Calculated properties

Formula	Case	Functional	Remark	Result
amorphous multicomponent oxide with In, Ga and Zn cations in a mole ratio of 1:1:4	Zn atom (neighbours O at 1.91, 1.92, 2.06 and 2.06 Å; nearest metal Ga at 2.86 Å; 6.32 Å from the defect) at an O vacancy holding one H (charge 0; as H on metal; the missing O was bonded to 2 Ga and 2 Zn; nearest metals Ga at 1.8 Å, Zn at 1.8 Å, Zn at 2.5 Å, Ga at 2.6 Å and Zn at 3.3 Å)	r2SCAN meta-GGA	a learned potential made the glass; it may ionize in a larger cell; this form is never the stable one in HSE06	net s spin on the atom (in its PAW sphere) 0.003 electrons; net p spin on the atom (in its PAW sphere) 0.002 electrons; net d spin on the atom (in its PAW sphere) 0.000 electrons
amorphous multicomponent oxide with In, Ga and Zn cations in a mole ratio of 1:2:1	O atom (neighbours Ga at 1.83 Å (which has 4 O), Ga at 1.90 Å (3 O), In at 2.22 Å (6 O); 3.27 Å from the defect) at an O vacancy holding one H (charge 0; as H on metal; the missing O was bonded to 1 In, 1 Ga and 1 Zn; nearest metals Ga at 1.8 Å, Zn at 2.2 Å, In at 2.5 Å, Zn at 3.2 Å and Ga at 3.2 Å)	HSE06 on r2SCAN geometries	a learned potential made the glass; this form is never the stable one in HSE06	net s spin on the atom (in its PAW sphere) 0.010 electrons; net p spin on the atom (in its PAW sphere) 0.050 electrons
a-In-Zn-O (cation ratio In:Zn = 1:2)	In atom (neighbours O at 2.04, 2.09, 2.14, 2.23 and 2.26 Å; nearest metal Zn at 3.03 Å; 3.67 Å from the defect) at an O vacancy with one H 2.4 Å away (charge 0; as H on metal; the missing O was bonded to 2 In and 1 Zn; the metals nearest to the vacant site are In at 1.8 Å, Zn at 1.8 Å, In at 2.4 Å, In at 3.1 Å and Zn at 3.7 Å)	HSE06 on r2SCAN geometries	a learned potential made the glass; this form is never the stable one in HSE06	net s spin on the atom (in its PAW sphere) 0.001 electrons; net p spin on the atom (in its PAW sphere) 0.001 electrons; net d spin on the atom (in its PAW sphere) 0.000 electrons
amorphous InGaZnO4 of low density (4.75 g/cm³)	O atom (neighbours Zn at 1.90 Å (which has 2 O), Zn at 1.99 Å (4 O), In at 2.21 Å (6 O); 2.29 Å from the defect) at an O vacancy holding one H (charge 0; as H on metal; the missing O was bonded to 1 In and 3 Zn; nearest metals Zn at 1.8 Å, Zn at 1.9 Å, In at 2.1 Å, Zn at 2.3 Å and Zn at 3.4 Å)	r2SCAN meta-GGA	a learned potential made the glass; this form is never the stable one in HSE06	net s spin on the atom (in its PAW sphere) 0.006 electrons; net p spin on the atom (in its PAW sphere) 0.066 electrons
amorphous In-Ga-Zn oxide (In:Ga:Zn = 3:2:1)	H atom (neighbours Zn at 1.74 Å (which has 4 O), In at 1.94 Å (4 O); nearest O at 2.72 and 2.81 Å) at an O vacancy holding one H (charge 0; as H on metal; the missing O was bonded to 2 In, 1 Ga and 1 Zn; nearest metals Zn at 1.9 Å, Ga at 2.0 Å, In at 2.5 Å, In at 3.0 Å and In at 3.6 Å)	LAK on r2SCAN geometries	a learned potential made the glass; it may ionize in a larger cell; this form is never the stable one in HSE06	net s spin on the atom (in its PAW sphere) 0.022 electrons
a-In-Ga-O (cation ratio In:Ga = 1:2)	Ga atom (neighbours O at 1.82, 1.86, 1.88 and 1.89 Å; nearest metal Ga at 3.04 Å; 2.93 Å from the defect) at an O vacancy with one H 3.7 Å away (charge 0; as H on metal; the missing O was bonded to 3 Ga; the metals nearest to the vacant site are Ga at 1.7 Å, In at 2.2 Å, In at 2.3 Å, In at 3.0 Å and Ga at 3.4 Å)	HSE06 on r2SCAN geometries	a learned potential made the glass; this form is never the stable one in HSE06	net s spin on the atom (in its PAW sphere) 0.005 electrons; net p spin on the atom (in its PAW sphere) 0.005 electrons; net d spin on the atom (in its PAW sphere) 0.001 electrons
a-In-Ga-O (cation ratio In:Ga = 1:5)	In atom (neighbours O at 2.11, 2.14, 2.16 and 2.19 Å; H at 2.33 Å; nearest metal Ga at 2.85 Å; 2.17 Å from the defect) with the most spin in its sphere at an O vacancy with one H 2.8 Å away (charge 0; as H on metal; the missing O was bonded to 1 In and 2 Ga; the metals nearest to the vacant site are Ga at 2.1 Å, In at 2.2 Å, Ga at 2.6 Å, In at 2.8 Å and Ga at 3.2 Å)	LAK on r2SCAN geometries	a learned potential made the glass; this form is never the stable one in HSE06	net s spin on the atom (in its PAW sphere) 0.151 electrons; net p spin on the atom (in its PAW sphere) 0.074 electrons; net d spin on the atom (in its PAW sphere) 0.006 electrons
amorphous multicomponent oxide with In, Ga and Zn cations in a mole ratio of 1:4:1	Ga atom (neighbours O at 1.83, 1.83, 1.86 and 1.87 Å; nearest metal In at 2.97 Å; 3.98 Å from the defect) at an O vacancy holding one H (charge 0; as H on metal; the missing O was bonded to 1 In and 2 Ga; nearest metals Ga at 1.7 Å, In at 2.2 Å, Ga at 2.9 Å, Ga at 3.2 Å and Ga at 3.6 Å)	HSE06 on r2SCAN geometries	a learned potential made the glass; it may ionize in a larger cell; this form is never the stable one in HSE06	net s spin on the atom (in its PAW sphere) 0.006 electrons; net p spin on the atom (in its PAW sphere) 0.004 electrons; net d spin on the atom (in its PAW sphere) 0.000 electrons
a-Ga-Zn-O (cation ratio Ga:Zn = 1:5)	Ga atom (neighbours O at 1.85, 1.86 and 1.88 Å; nearest metal Zn at 2.89 Å; 1.75 Å from the defect) with the most spin in its sphere at an O vacancy with one H 2.4 Å away (charge 0; as H on metal; the missing O was bonded to 1 Ga and 3 Zn; the metals nearest to the vacant site are Ga at 1.7 Å, Zn at 2.1 Å, Zn at 2.1 Å, Zn at 2.5 Å and Ga at 3.2 Å)	r2SCAN meta-GGA	a learned potential made the glass; this form is never the stable one in HSE06	net s spin on the atom (in its PAW sphere) 0.112 electrons; net p spin on the atom (in its PAW sphere) 0.117 electrons; net d spin on the atom (in its PAW sphere) 0.004 electrons
a-Ga-Zn-O (cation ratio Ga:Zn = 5:1)	O atom (neighbours Ga at 1.86 Å (which has 4 O), Ga at 1.90 Å (3 O), Ga at 1.92 Å (5 O); 3.07 Å from the defect) at an O vacancy holding one H (charge 0; as H on metal; the missing O was bonded to 3 Ga and 1 Zn; nearest metals Ga at 1.6 Å, Ga at 1.9 Å, Ga at 2.0 Å, Zn at 2.6 Å and Ga at 3.5 Å)	LAK on r2SCAN geometries	a learned potential made the glass; this form is never the stable one in HSE06	net s spin on the atom (in its PAW sphere) 0.007 electrons; net p spin on the atom (in its PAW sphere) 0.073 electrons
amorphous In-Ga-Zn oxide (In:Ga:Zn = 2:3:1)	O atom (neighbours Ga at 1.85 Å (which has 4 O), In at 2.09 Å (5 O), In at 2.21 Å (5 O); 2.16 Å from the defect) at an O vacancy (charge +1; the missing O was bonded to 1 In and 2 Ga; nearest metals Ga at 1.8 Å, In at 2.0 Å, Ga at 2.2 Å, Zn at 3.0 Å and In at 3.2 Å)	HSE06 on r2SCAN geometries	a learned potential made the glass; this form is never the stable one in HSE06	net s spin on the atom (in its PAW sphere) 0.007 electrons; net p spin on the atom (in its PAW sphere) 0.058 electrons
amorphous multicomponent oxide with In, Ga and Zn cations in a mole ratio of 1:3:6	O atom (neighbours Zn at 2.00 Å (which has 4 O), Zn at 2.04 Å (5 O), In at 2.28 Å (5 O), Zn at 2.37 Å (4 O), In at 2.53 Å (5 O); 2.25 Å from the defect) at an O vacancy with one H 2.8 Å away (charge 0; as H on metal; the missing O was bonded to 2 In, 1 Ga and 1 Zn; the metals nearest to the vacant site are In at 1.2 Å, Zn at 1.9 Å, Ga at 2.5 Å, In at 3.2 Å and Zn at 3.4 Å)	r2SCAN meta-GGA	a learned potential made the glass; it may ionize in a larger cell; this form is never the stable one in HSE06	net s spin on the atom (in its PAW sphere) 0.013 electrons; net p spin on the atom (in its PAW sphere) 0.066 electrons